{"formula": "monoclinic Pd2Cl5F3", "sg": "Cm, monoclinic", "xc": "evGW@r2SCAN", "calculated minimum direct band gap [eV]": 2.092}
{"formula": "monoclinic Rb2ThAu2Te4 (rubidium thorium gold telluride)", "sg": "C2/m, monoclinic", "xc": "mTASK", "calculated minimum direct band gap [eV]": 1.819}
{"formula": "Mg2CdZnO4", "sg": "Pmmm", "xc": "HSE06", "calculated minimum direct band gap [eV]": 2.483, "hole conductivity effective mass (directional harmonic mean) [mₑ]": 0.790}
{"formula": "orthorhombic HgSe (mercury selenide)", "sg": "Pnma, orthorhombic", "case": "-2.25% biaxial strain in the (100) plane, other dimensions held", "lab value": "unstrained HgSe (F-43m): band gap = 0.0 eV (zero-gap material)", "xc": "r2SCANh", "calculated minimum direct band gap [eV]": 0.848}